Calculated properties

With PBEsol, we obtain for Y4ZnAs4O in P-43m, #215 a density of 5.697 g/cm³, a mean distance to the nearest neighbour of 2.319 Å, a lattice constant a of 5.988 Å and a mean distance from the As site to its first shell of neighbours of 2.394 Å.

With PBE+D3(BJ), we obtain for ScB5N6 in Amm2, #38 a density of 2.529 g/cm³, a mean distance to the nearest neighbour of 1.494 Å, a lattice constant a of 6.414 Å, a lattice constant b of 2.601 Å, a lattice constant c of 14.41 Å and a mean distance from the Sc site to its 3 nearest neighbours of 1.857 Å.

With PBEsol, we obtain for PtCu in C2/m, #12 (C2/m ordering) a density of 16.04 g/cm³, a mean distance to the nearest neighbour of 2.655 Å, a lattice constant a of 4.608 Å, a lattice constant b of 8.009 Å, a lattice constant c of 4.625 Å and a β of the conventional cell of 109.8 °. When PtCu (hongshiite, R-3m) is measured, the density is 15.75 g/cm³.

Calculations on AgCd2AlTe4 in Amm2, #38 with r2SCAN yield a density of 5.468 g/cm³, a mean distance to the nearest neighbour of 2.706 Å, a lattice constant a of 9.051 Å, a lattice constant b of 8.989 Å and a lattice constant c of 12.99 Å.

With PBE, we obtain for Ba2RuSnO6 in P4/mmm a density of 7.063 g/cm³, a mean distance to the nearest neighbour of 2.207 Å, a lattice constant a of 4.083 Å, a lattice constant c of 8.326 Å and a mean distance from the Ba site to its 12 nearest neighbours of 2.906 Å.

With PBE+D3(BJ), we obtain for PbTiCSn in Pmm2 a density of 7.383 g/cm³, a mean distance to the nearest neighbour of 2.271 Å, a lattice constant a of 3.480 Å, a lattice constant b of 3.520 Å, a lattice constant c of 7.083 Å and a mean distance from the Ti site to its 2 nearest neighbours of 2.002 Å.

Calculations on bcc tin with PBE yield a density of 7.133 g/cm³, a mean distance to the nearest neighbour of 3.299 Å, a lattice constant a of 3.809 Å and a shortest distance from Sn to another atom of 3.299 Å. Experiment gives Sn (I41/amd) a density of 7.2984 g/cm³ (293 K).

With PBEsol, we obtain for HfTiN2 in P4/mmm a density of 10.12 g/cm³, a mean distance to the nearest neighbour of 2.120 Å, a lattice constant a of 3.092 Å, a lattice constant c of 13.09 Å and a mean distance from the Ti site to its 6 nearest neighbours of 2.163 Å.